Calculated properties

With SevenNet-l3i5 (machine-learned potential), we obtain for TlIn₂P₃ (P3m1, trigonal) (+4.5% uniaxial deformation along [11̄00], cell otherwise fixed) a lowest ω_opt(Γ) (< 0 if imaginary) of 44.81 cm-1.